| crystal | symmetry | method | zone-center TO phonon frequency [1/cm] | experimental value |
|---|---|---|---|---|
| rock-salt YbS | Fm-3m | PET-OMat, harmonic, on a structure that the potential relaxed and DFT didn't | 270 | zone-centre TO phonon = 199 cm⁻¹ (IR) |
| zinc-blende ZnTe | - | PBE+D3 | 182 | zone-centre TO phonon = 177 cm⁻¹ (sphalerite) |
| rock-salt sodium bromide | Fm3̄m | PBE0 | 128 | zone-centre TO phonon = 134 cm⁻¹ (infrared reflectivity oscillator fit) |
| cubic gallium nitride | - | revTPSS | 530 | zone-centre TO phonon = 555 cm⁻¹ (zincblende, 298 K, Raman) |